With DFT (r2SCAN), we obtain for AgAsSe2 (R-3m) an energy offset between the first and second valence bands of 0.59 eV. With r2SCAN+rVV10, we obtain for ThLiKS3 (Cmcm) a second-order elastic constant C11 of 101 GPa, a second-order elastic constant C12 of 17.0 GPa, a second-order elastic constant C13 of 18.2 GPa, a second-order elastic constant C22 of 32.6 GPa, a second-order elastic constant C23 of 17.7 GPa and a second-order elastic constant C33 of 108 GPa. With DFT (r2SCAN), we obtain for Rh3La2 (Fdd2) a number of electrons in occupied 5d states per La atom of 2.1, a mean energy of the filled lanthanum 5d states measured from the Fermi level of -2.35 eV, a number of electrons in occupied 4f states per La atom of 0.2, a mean energy of the filled lanthanum 4f states measured from the Fermi level of -1.81 eV, a number of electrons in occupied 4d states per Rh atom of 8.3 and a mean energy of the filled rhodium 4d states measured from the Fermi level of -2.31 eV. With DFT (r2SCAN), we obtain for RhIr5 (P4/mmm) (remark: metallic, and in good metals electrons carry most of the heat) a κ_el at 300 K from the Wiedemann–Franz relation of 130 W/mK, a Pugh's ratio B/G of 1.60, a longitudinal sound velocity v_L of 5.65 km/s, a shear-wave speed c_s of 3.30 km/s, an average speed of sound of 3.66 km/s, a θ_Debye of 451 K and a minimal lattice thermal conductivity (k_min) of 1.2 W/mK.